First-principles data

According to r²SCAN, MgIn4Sn3 (Immm) has a maximum ρλ over the transport axes of 16.0 ×10⁻¹⁶ Ω m².

According to r2SCAN shifted to the HSE06 gap, AgCaS₃Sc (Cmcm) has a refractive index na at 589 nm of 2.87, a refractive index at 589 nm for light polarized along b of 2.77 and a refractive index n in the crystallographic c direction at λ = 589 nm of 2.84.